| crystal | symmetry | functional | remark | net magnetic moment [μB per atom] |
|---|---|---|---|---|
| Ac$_{2}$Mo$_{2}$O$_{7}$ | #88 | r²SCAN+U | - | 0.36 |
| BeGa$_{2}$SiP$_{4}$ | #82 | r²SCAN+rVV10 | - | 0.00 |
| MgAl$_{2}$Se$_{4}$ | #12 | DFT (r2SCAN) | - | 0.00 |
| Ti2AuGa | Cmcm | DFT (r2SCAN) | the magnetic order is undecided | 0.00 |
| FePd2 | I4/mmm | DFT (r2SCAN) | - | 1.30 |
| Cs$_{2}$AgO(NO$_{3}$) | #29 | DFT (r2SCAN) | - | 0.00 |
| SrC$_{2}$ | #166 | DFT (r2SCAN) | - | 0.00 |
| TiO(NO$_{3}$)$_{2}$ | #5 | r²SCAN+rVV10 | - | 0.00 |